{"formula": "gaseous ZnEt(OSiH3)⁺", "case": "doublet, cation of: ethyl(siloxo)zinc", "xc": "ωB97X-D3(BJ)", "zero-point energy [eV]": 2.481}
{"formula": "gaseous MoO2Br2⁺", "case": "doublet, cation of: dibromodioxomolybdenum", "xc": "ωB97X-D3(BJ)", "zero-point energy [eV]": 0.231, "lowest harmonic wavenumber [cm-1]": 97, "highest harmonic wavenumber [cm-1]": 1142}
{"formula": "gaseous SiH3(dmae)", "case": "name: (2-dimethylaminoethoxy)silane", "xc": "ωB97X-D3(BJ)", "zero-point energy [eV]": 4.690}
{"formula": "gaseous Pt(CO)⁺", "case": "doublet, cation of: carbonylplatinum", "xc": "ωB97X-D3(BJ)", "zero-point energy [eV]": 0.218}
{"formula": "gaseous MoCp(allyl)", "case": "name: (allyl)(cyclopentadienyl)molybdenum", "xc": "ωB97X-D3(BJ)", "remark": "a ground state's spin is unsure", "zero-point energy [eV]": 4.215}
{"formula": "gaseous Ni(O)H⁻", "case": "triplet, anion of: hydridooxonickel", "xc": "ωB97X-D3(BJ)", "zero-point energy [eV]": 0.190}
{"formula": "gaseous BCl3(AsH3)⁻", "case": "doublet, in loosely held pieces, anion of: (arsine)trichloroboron", "xc": "ωB97X-D3(BJ)", "zero-point energy [eV]": 0.831, "lowest harmonic wavenumber [cm-1]": 27, "highest harmonic wavenumber [cm-1]": 2505}
{"formula": "gaseous SnF(NH2)⁻", "case": "doublet, anion of: amidofluorotin", "xc": "ωB97X-D3(BJ)", "zero-point energy [eV]": 0.691, "lowest harmonic wavenumber [cm-1]": 136, "highest harmonic wavenumber [cm-1]": 3579}
{"formula": "gaseous Si(OH)(OtBu)2", "case": "name: bis(tert-butoxo)(hydroxo)silicon", "xc": "ωB97X-D3(BJ)", "zero-point energy [eV]": 7.317}
{"formula": "gaseous GaH3(NCMe)⁺", "case": "doublet, cation of: (acetonitrile)trihydridogallium", "xc": "ωB97X-D3(BJ)", "zero-point energy [eV]": 1.771}
{"formula": "gaseous Zr(vinyl)4⁺", "case": "doublet, rearranged, cation of: tetravinylzirconium", "xc": "ωB97X-D3(BJ)", "zero-point energy [eV]": 4.620}
{"formula": "gaseous AuCl⁺", "case": "doublet, cation of: gold monochloride", "xc": "ωB97X-D3(BJ)", "zero-point energy [eV]": 0.018, "harmonic wavenumber [cm-1]": 297}